DFT results

intermetallic Ag<sub>2</sub>CuAl<sub>2</sub> (R3m), neutral Vac<sub>Cu</sub> defect, relative to the pure elements, supercell of 35 atoms | PET-OMat-S (machine-learned potential) | defect formation energy 0.78 eV
Hf6ReW2Pt3 (Cmmm) | PET-OMat-S (machine-learned potential) | enthalpy of formation -0.62 eV/atom